- silicon (Si) (Fd3̄m), N substituting for Si at the 30° Shockley partial, Burgers vector 1/6⟨112⟩, line along ⟨110⟩, glide plane (111), core structure: glide set, with its core atoms paired along the line, one defect per 15.4 Å of line: DFT (r2SCAN) nearest-neighbour distance of N in the bulk, charge state 0 1.84 angstrom, q_Löwdin(N), bulk, defect charge 0 -0.86 e, Hirshfeld magnetic moment of N in the bulk in charge state 0 0.07 μB, bulk defect relaxation volume (q = 0) -18.7 Å³
- cubic Y<sub>2</sub>O<sub>3</sub> (No. 206), manganese incorporated on the yttrium sublattice, in its lowest form at each charge: DD-r2SCAN (remark: not checked against measurements) (0/-1) thermodynamic transition level above the valence band edge 3.29 eV, d(ET − EV)/dp, 0/-1 level 53 meV/GPa, d[EC − ε(0/-1)]/dP -24 meV/GPa
- beryllium oxide (BeO) (P6₃mc), IDB*-type inversion domain boundary on the (112̄0) plane, repeat distance 30 Å: TASK on r2SCAN geometries (remark: not checked against measurements; a shift away from the gap comes only from the repetition) calculated bandgap narrowing 0.057 eV, valence-band offset relative to the perfect crystal (positive when the edge is higher) 0.058 eV, CBM shift relative to the perfect crystal 0.001 eV
- copper (Cu) (Fm3̄m), Al-F complex formed by replacing two Cu atoms with one Al and one F, supercell size: 108 sites: DFT (r2SCAN) (remark: this method missed its lab check on indium's pairs in Cu and Ag) binding energy Eb in the most energetically favorable arrangement identified (positive values indicate attraction) 0.453 eV
- MoF₆ on bare tetragonal rutile SnO₂(110), molecular adsorption, coverage 0.78 nm⁻²: r2SCAN+rVV10 (remark: the gap nearly closes, so it's sensitive to the cell and method; at best metastable, as a reacted form is lower in r2SCAN+rVV10) min. d(F–Sn), adsorbate F to surface Sn 2.33 angstrom, largest Mo-F bond length change, adsorbed minus free molecule 0.073 angstrom
- polar orthorhombic (space group No. 29) HfO₂ co-substituted with Y (3.12% of cation sites) and Sc (3.12% of cation sites) plus compensating O-site vacancies (1.56% of O sites), σ = 0, single SQS configuration, Hf₃₀YScO₆₃: DFT (PBEsol) (remark: not checked against measurements) average ion-clamped dielectric constant ε∞ 5.07
- YMgIn (P6̄2m), cell and coordinates from the r²SCAN meta-GGA: DFT (r2SCAN) ballistic-limit conductance per cross-sectional area, current crossing the (0001) plane 0.124 ×10¹⁵ S/m², ballistic-limit conductance per cross-sectional area, current crossing the (101̄0) plane 0.0634 ×10¹⁵ S/m², ballistic-limit conductance per cross-sectional area, current crossing the (112̄0) plane 0.0618 ×10¹⁵ S/m², ballistic-limit conductance per cross-sectional area, current crossing the (101̄1) plane 0.109 ×10¹⁵ S/m²
- adsorbate-free TiN(100), ordered monolayer of the phosphonic acid C10H6F17O3P (R-PO(OH)2 → RPO3* + H2, R = 1H,1H,2H,2H-perfluorodecyl), molecular coverage 2.8 nm⁻², 1 per periodic cell: optB88-vdW on rev-vdW-DF2 geometries (remark: this kind of calculation missed its lab check; such changes were mostly too negative; noisy by about 0.05 eV) WF shift vs. uncoated substrate 2.40 eV
- monoclinic HfO₂(1̄11) hydroxylated to 2.3 bridged and 2.3 terminal OH groups/nm², C atom (in C2H3O2; bonded to 3 H and C) of reacted acetic acid (split into C2H3O2 (on Hf) and H (on O)), adsorbed at an areal density of 0.76/nm²: r2SCAN ΔSCF on r2SCAN+rVV10 geometries (remark: not checked against measurements; other products may be lower) ΔBE(C 1s) vs. C bonded to 3 H and C in AcOH(g) -0.86 eV, initial-state contribution to the C 1s core-level shift relative to C bonded to 3 H and C in gas-phase AcOH 0.30 eV, ΔBE_final-state(C 1s) vs. C bonded to 3 H and C in AcOH(g) -1.16 eV
- gaseous NiF3, name: nickel trifluoride: ωB97X-D3(BJ) ZPE correction 0.150 eV
- InGaZnO₄ with an amorphous structure, O atom (bonded to 2 In and 2 Zn; 3.88 Å from the defect) at an O vacancy (charge +2; the missing O was bonded to 1 In, 1 Ga and 1 Zn; nearest metals Ga at 2.3 Å, In at 2.5 Å, Zn at 2.7 Å, Ga at 2.7 Å and Ga at 3.2 Å): HSE06 on r2SCAN geometries (remark: such values missed their lab check; a learned potential made the glass) ¹⁷O QCC (C_Q) -1.73 MHz
- alpha-quartz silica, Cd_Si, minimum-energy configuration at every charge state: hybrid DFT (HSE06) (remark: a doubtful state; the supercell may bias an open shell's anisotropy; depends on the cell's size; it may have changed its form; not checked against measurements) thermodynamic transition level ε(0/-1) relative to the valence band maximum under +2% biaxial strain in the (001) plane 2.058 eV